NbGe2 in I4/mmm
functional: LDA
elastic Debye temperature: 513.4 K

SrAl2Zn2Ga2 in R-3m
functional: AM05
density of states within about 0.2 eV of the Fermi level: 0.318 states/eV per atom